When gaseous HfH(NMe2)3⁺ (doublet, cation of: tris(dimethylamido)hydridohafnium) is calculated with ωB97X-D3(BJ), the Hf partial atomic charge (Hirshfeld) is 0.74 e, the Hirshfeld partial charge on the terminal hydrogen bound to the central hafnium is -0.19 e, the lowest charge on any dimethylamino ligand from Hirshfeld population analysis is 0.00 e, the most positive Hirshfeld (stockholder) charge on a coordinated N(CH₃)₂ group is 0.41 e, the Hirshfeld spin population on the Hf atom is -0.02 and the Hirshfeld spin population of the monatomic H ligand on the central Hf is 0.00.
We ran ωB97X-D3(BJ) on gaseous Hf(NCO)⁻ (triplet, anion of: (isocyanato)hafnium) and found that its Hf partial atomic charge (Hirshfeld) is -0.47 e, its Hirshfeld charge on the isocyanato ligand is -0.53 e, its Hirshfeld spin population on the Hf atom is 1.94 and its Hirshfeld spin population on the isocyanato ligand is 0.06.
When gaseous Hf(CH2SiMe3)Cl3⁻ (doublet, anion of: trichloro(trimethylsilylmethyl)hafnium) is calculated with ωB97X-D3(BJ), the Hf partial atomic charge (Hirshfeld) is 0.40 e, the Hirshfeld charge on the trimethylsilylmethyl ligand is -0.41 e, the Hirshfeld charge on each Cl atom is -0.33 e, the Hirshfeld spin population on the Hf atom is 0.81, the Hirshfeld spin population on the trimethylsilylmethyl ligand is 0.08 and the Hirshfeld atomic spin population of each Cl is 0.04.
When gaseous HfF4(C2H4)⁻ (doublet, anion of: (ethylene)tetrafluorohafnium) is calculated with ωB97X-D3(BJ), the Hf partial atomic charge (Hirshfeld) is 0.67 e, the least positive Hirshfeld charge at a single F center is -0.35 e, the maximum F partial atomic charge (Hirshfeld) is -0.34 e, the Hirshfeld group charge of the ethene (C2H4) moiety is -0.30 e, the Hirshfeld spin population on the Hf atom is 0.22 and the Hirshfeld atomic spin population of each F is 0.01.
We ran ωB97X-D3(BJ) on gaseous Hf(NEtMe)2 (name: bis(ethylmethylamido)hafnium) and found that its Hf partial atomic charge (Hirshfeld) is 0.31 e and its Hirshfeld charge on each ethylmethylamido ligand is -0.16 e.
When gaseous Hf(NCO)2 (name: bis(isocyanato)hafnium) is calculated with ωB97X-D3(BJ), the Hf partial atomic charge (Hirshfeld) is 0.59 e and the Hirshfeld charge on each isocyanato ligand is -0.30 e.
We ran ωB97X-D3(BJ) on gaseous HfOI2⁺ (doublet, cation of: diiodooxohafnium) and found that its Hf partial atomic charge (Hirshfeld) is 0.99 e, its O partial atomic charge (Hirshfeld) is -0.39 e, its Hirshfeld charge on each I atom is 0.20 e, its Hirshfeld spin population on the Hf atom is 0.00, its Hirshfeld spin population on the O atom is 0.00 and its Hirshfeld atomic spin population of each I is 0.50.
When gaseous HfCpF⁺ (doublet, cation of: (cyclopentadienyl)fluorohafnium) is calculated with ωB97X-D3(BJ), the Hf partial atomic charge (Hirshfeld) is 1.00 e, the q_Hirshfeld(Cp) is 0.23 e, the F partial atomic charge (Hirshfeld) is -0.22 e, the Hirshfeld spin population on the Hf atom is 0.87, the total Hirshfeld spin population of the C5H5 fragment is 0.13 and the Hirshfeld spin population on the F atom is 0.01.
We ran ωB97X-D3(BJ) on gaseous HfCl(NH3)⁺ (singlet, cation of: amminechlorohafnium) and found that its Hf partial atomic charge (Hirshfeld) is 0.71 e, its Cl partial atomic charge (Hirshfeld) is -0.09 e and its ammine ligand charge (Hirshfeld) is 0.38 e.
When gaseous HfCp(NMe2)3⁺ (doublet, cation of: (cyclopentadienyl)tris(dimethylamido)hafnium) is calculated with ωB97X-D3(BJ), the Hf partial atomic charge (Hirshfeld) is 0.63 e, the q_Hirshfeld(Cp) is 0.11 e, the lowest charge on any dimethylamino ligand from Hirshfeld population analysis is -0.07 e, the most positive Hirshfeld (stockholder) charge on a coordinated N(CH₃)₂ group is 0.37 e, the Hirshfeld spin population on the Hf atom is -0.01 and the total Hirshfeld spin population of the C5H5 fragment is 0.05.
We ran ωB97X-D3(BJ) on gaseous HfCl(OEt)⁺ (doublet, cation of: chloro(ethoxo)hafnium) and found that its Hf partial atomic charge (Hirshfeld) is 1.05 e, its Cl partial atomic charge (Hirshfeld) is -0.07 e, its net charge on the OC2H5 ligand from Hirshfeld population analysis is 0.02 e, its Hirshfeld spin population on the Hf atom is 0.97, its Hirshfeld spin population on the Cl atom is 0.02 and its Hirshfeld spin on the OEt group is 0.01.
We ran ωB97X-D3(BJ) on gaseous HfOI2⁻ (doublet, anion of: diiodooxohafnium) and found that its Hf partial atomic charge (Hirshfeld) is 0.26 e, its O partial atomic charge (Hirshfeld) is -0.57 e, its Hirshfeld charge on each I atom is -0.35 e, its Hirshfeld spin population on the Hf atom is 0.92, its Hirshfeld spin population on the O atom is 0.00 and its Hirshfeld atomic spin population of each I is 0.04.
We ran ωB97X-D3(BJ) on gaseous HfCp2(NH2)⁺ (singlet, cation of: amidobis(cyclopentadienyl)hafnium) and found that its Hf partial atomic charge (Hirshfeld) is 0.72 e, its net charge on each Cp ligand from Hirshfeld population analysis is 0.20 e and its net charge on the amido ligand from Hirshfeld population analysis is -0.10 e.
We ran ωB97X-D3(BJ) on gaseous HfCp(NMe2) (name: (cyclopentadienyl)(dimethylamido)hafnium) and found that its Hf partial atomic charge (Hirshfeld) is 0.33 e, its q_Hirshfeld(Cp) is -0.12 e and its Hirshfeld (stockholder) charge on the dimethylamido moiety is -0.21 e.